HSE06 run on orthorhombic Pb3O5 [Cmce, no. 64] finished: theoretical band-gap energy = 1.9 eV
HSE06 run on hexagonal SrGe2 [P63mc, no. 186] finished: theoretical band-gap energy = 0.0 eV
r2SCAN run on tetragonal NbCu4Si2 [P42/mnm, no. 136] finished: average volume per atom = 13 Å³/atom
r2SCAN run on Tl2MgO4 [Fd-3m] finished: mass density = 8.41 g/cm³, E_hull (compound itself excluded from the hull) = 86 meV atom⁻¹, cohesive energy per atom = 3.79 eV/atom
HSE06 run on orthorhombic Sr2ZnP2 [Cmc21, no. 36] finished: theoretical smallest direct gap = 1.58 eV, theoretical band gap with SOC = 1.54 eV
r2SCAN run on Cs6MgGe8 [Pa-3] finished: formation energy = -0.3 eV/atom
r2SCAN+rVV10 run on KSr4Ti2Ta6Ru16Sn8 [I4/mmm] finished: flatness of the minimum-surface-energy crystal shape = 6.42, particle sphericity from the Wulff construction = 0.55
r2SCAN run on (110)-oriented orthorhombic ThRu2B2 surface [Fddd, no. 70] finished: specific surface energy = 2.0 J/m2
r2SCAN+rVV10 run on CdSbP [C2] finished: total magnetic moment per atom = 0.0 Bohr magnetons per atom
r2SCAN+rVV10 run on orthorhombic Al8As6S3 [Cmc21, no. 36] finished: formation energy = -0.8 eV/atom
HSE06 run on tetragonal K4SnSe4 [P-421c, no. 114] finished: theoretical band-gap energy = 2.9 eV
r2SCAN run on monoclinic Ca8Ge11MoO32 [C2, no. 5] finished: shear modulus μ = 61 GPa, E = 161 GPa
r2SCAN run on monoclinic Li2Ga2W3TeO16 [P2, no. 3] finished: shear modulus μ = 68 GPa, E = 176 GPa
r2SCAN run on trigonal LiSc2C [P3m1, no. 156] finished: formation energy = -0.3 eV/atom
HSE06 run on orthorhombic Al3AsP2 [Cmc21, no. 36] finished: theoretical smallest direct gap = 2.87 eV
r2SCAN+rVV10 run on KS6 [P1] finished: bulk elastic modulus = 11 GPa
r2SCAN run on (114)-oriented tetragonal V3W2Re2Os2Al surface [I4/mmm, no. 139] finished: specific surface energy = 3.6 J/m2
r2SCAN run on rhombohedral GaTi2CO2 [R-3m, no. 166] finished: total magnetic moment per atom = 0.0 Bohr magnetons per atom
r2SCAN run on orthorhombic Re3BC [Cmcm, no. 63] finished: average volume per atom = 11 Å³/atom
r2SCAN run on (110)-oriented B2 YZn surface finished: E_vac − EF = 3.6 eV
r2SCAN+rVV10 run on CoGa2 [P4/mmm] finished: mass density = 7.59 g/cm³, E_hull (compound itself excluded from the hull) = -8 meV atom⁻¹, cohesive energy per atom = 3.89 eV/atom, D(EF) = 0.52 per eV per atom
r2SCAN run on orthorhombic MgScCrS4 [Imma, no. 74] finished: shear modulus μ = 31 GPa, E = 82 GPa
r2SCAN run on tetragonal HfTiRh2 [I4/mmm, no. 139] finished: mass density = 11.22 g/cm³, E_hull (compound itself excluded from the hull) = 83 meV atom⁻¹, cohesive energy per atom = 6.29 eV/atom, D(EF) = 1.20 per eV per atom
r2SCAN+rVV10 run on Rb3SbTe4 [Pnma] finished: formation energy = -0.8 eV/atom
r2SCAN+rVV10 run on (001)-oriented orthorhombic HgGaGeI surface [Pmma, no. 51] finished: ionisation energy = 4.8 eV
r2SCAN run on (10-1)-oriented triclinic Mg11InSe8S4 surface [P1, no. 1] finished: specific surface energy = 0.7 J/m2
r2SCAN run on (001)-oriented tetragonal Ba3Sc2O6 surface [I4/mmm, no. 139] finished: specific surface energy = 0.6 J/m2
PBEsol run on trigonal LiTa2N3 [P3112, no. 151] finished: formation energy = -1.3 eV/atom
r2SCAN run on VO2(M), without spin polarization finished: mass density = 4.74 g/cm³, cohesive energy per atom = 6.02 eV/atom [measured: VO2 (P21/c): cohesive energy = 5.96 eV per atom (heats of formation); VO2 (monoclinic, P21/c): density = 4.65 g/cm³ (X-ray density)]
r2SCAN run on orthorhombic CsBa2Au5 [Cmcm, no. 63] finished: mass density = 9.46 g/cm³, cohesive energy per atom = 3.40 eV/atom, D(EF) = 0.267 per eV per atom
r2SCAN run on TiCoSn [F-43m], (100) surface finished: specific surface energy = 1.5 J/m2
r2SCAN run on TiWC2 [R3m], interstitial H (remark: in a cell of 12 atoms) finished: Eb of one added H atom = -1.41 eV, partial atomic volume of a single added H atom = 3.0 Å³